{"formula": "Sc3Zr3IrSb2", "sg": "#189", "xc": "PBEsol", "shear modulus [GPa]": 41, "Young's modulus [GPa]": 109}